Mg2Cd3Te5 (I-4m2), +2.4% uniaxial strain along [100] by GGA-PBEsol -> lowest optical-branch frequency at the BZ center (negative for an imaginary mode) 28.61 1/cm
TiAg2In (F-43m) by GGA-PBEsol -> resistivity ρ at 300 K 33.3 μΩ·cm
La2LiZnSi2 (P-6m2), in the La2CuZnSi2 lattice by GGA-PBEsol (remark: doubtful: two programs disagree under PBEsol) -> c-axis resistivity scaling figure of merit (ρ0λ) 27.28 10⁻¹⁶ Ω m²
InAl4BP6 (P3m1) by r²SCAN -> formation enthalpy -0.46 eV per atom
InAlSb2 (Cmmm) by GGA-PBEsol (remark: doubtful) -> DOS within ~0.2 eV of EF 0.473 states/eV per atom, Fermi-surface average of vF 8.419 10⁵ m/s
BaSrLaNbO6 (Cm) by HSE (remark: doubtful) -> me* 0.93 m0
Cu2InAlTeSe3 (P1) by MACE-MPA-0+D3(BJ) (machine-learned potential) -> formation enthalpy -0.42 eV per atom
MnSiO3 (Pmma) by B1WC (remark: not the ground state) -> net spin moment 1.00 Bohr magnetons per atom
WSi3C4 (Amm2), (001)-plane biaxial strain: -4.5%, cell clamped out of plane by HSE12s -> computed band gap 0.00 eV
NaSr2LaS4 (P2/m) by PBEsol+D3 -> harmonic average of the effective mass of holes over crystal directions 0.842 m0
TiPtAuCu (I-4m2) by GGA-PBEsol (remark: doubtful) -> resistivity ρ at 300 K 56.0 μΩ·cm
Mg3PtCu2 (P4/mmm) by r²SCAN+SOC -> formation enthalpy -0.33 eV per atom
Y3As2 (R-3m) by PET-OMat-S (machine-learned potential) -> elastic tensor component C44 26.67 GPa, VRH Poisson's ratio 0.263, polycrystalline longitudinal sound velocity 4.379 km/s, transverse elastic wave velocity in the polycrystal 2.482 km/s, ΘD (elastic) 271.0 K
CsMgAgTe2 (I-4m2) by r²SCAN -> formation enthalpy -0.95 eV per atom
CsNbCl6 (R-3) by GGA-PBEsol -> B0 11 GPa
MgZn5S4Te2 (Cm) by DD-r²SCANH -> computed lowest direct bandgap 2.501 eV
SnVAsO6 (P312) by r²SCAN (remark: not the ground state) -> average volume per atom 10.4 Å^3/atom
trigonal LiNbO3, biaxial ε∥ = +1%, (0001) plane by BLYP -> strain energy per atom 1.351 meV per atom, direction-averaged in-plane stress σip (positive for tension) 1.848 GPa
Zn3CdTe4 (Amm2) by HSE (remark: doubtful: it includes the strain energy of another functional's geometry) -> mixing enthalpy with respect to P42/mnm ZnTe and P42/mnm CdTe 10.66 meV per atom
SrPbF6 (R-3m) by HSE06+BSE -> binding energy of the lowest zero-momentum exciton 1.826 eV, lowest dipole-allowed exciton energy 4.027 eV, n_BSE(589 nm) 1.674
Sc6Al2O (Fm-3m) by HSEsol -> computed band gap 0.00 eV
Cd4ZnSTe4 (R3m) by r²SCAN (remark: without LO-TO splitting) -> highest Γ-point phonon frequency 270 1/cm
Ga2Al2N3P (Cmm2), (001)-plane biaxial strain: +1.5%, cell clamped out of plane by TPSSh -> computed band gap 0.73 eV
Ca6S5 (C2/m) by MACE-MPA-0+D3(BJ) (machine-learned potential) -> B0 50 GPa
ScAl2N3 (Imm2) by GGA-PBEsol -> me* 0.49 m0
ZrRhPdAu (Pmmm) by r²SCAN+SOC -> average volume per atom 16.2 Å^3/atom
D019 Fe3Ga, biaxial ε∥ = -1.6%, (10-10) plane by PET-OMat-S (machine-learned potential) -> strain energy per atom 4.370 meV per atom, direction-averaged in-plane stress σip (positive for tension) -3.769 GPa
Rh5Au4 (I4/mmm) by r²SCAN -> formation enthalpy 0.19 eV per atom
NaAg2AlCl6 (R3) by evGW0@r²SCAN -> computed band gap 5.38 eV
YCo2P2 (I4/mmm), biaxial ε∥ = -1.6%, (100) plane by AM05 -> net spin moment 0.24 Bohr magnetons per atom
Si4GeSn3 (Cm) by PET-OMat-S (machine-learned potential) -> average volume per atom 26.2 Å^3/atom
NbMo2Ir (Ama2) by r²SCAN -> formation enthalpy -0.24 eV per atom